DFT results

At the rSCAN level, triclinic GaAlSTeSe (space group P1) (biaxially strained by -0.5% in the (100) plane) shows an average electron effective mass of 0.32 m0. According to PET-OMat-S (machine-learned potential), monoclinic CoFe (space group C2/m) (biaxially strained by +1.5% in the (001) plane) has a strain energy per atom of 2.222 meV per atom and a mean in-plane stress σ∥ (positive = tensile) of -2.909 GPa. According to DFT-PBEsol, tetragonal Na2LiAsSe4 (space group I-4) has a strong-absorption onset (α = 10 μm⁻¹) of 2.036 eV, a power reflection coefficient at 589 nm of 29.47 %, a refractive index n (λ = 589 nm) of 3.275, a k at 589 nm of 0.548, a refractive index n (λ = 193 nm) of 1.553 and a k at 193 nm of 1.370. At the DFT-PBEsol level, rhombohedral TiBi2FeO6 (space group R-3) (biaxially strained by -1.5% in the (0001) plane) shows an average volume per atom of 11.9 Å³ per atom.